{"compound": "tetragonal As2SiTh3", "space_group": "P4/nmm", "method": "r2SCAN", "calculated band gap [eV]": 0.00}
{"compound": "CsPbI2Br perovskite", "space_group": "P4/mmm", "method": "HSE06", "calculated band gap [eV]": 1.80}
{"compound": "orthorhombic strontium scandium gallium oxide (Sr2ScGaO5)", "space_group": "Ima2", "method": "DD-r2SCANH with spin-orbit coupling", "calculated band gap [eV]": 5.74}
{"compound": "hexagonal barium tantalum arsenide (Ba3TaAs5)", "space_group": "P63/m", "method": "r2SCAN", "calculated band gap [eV]": 0.00}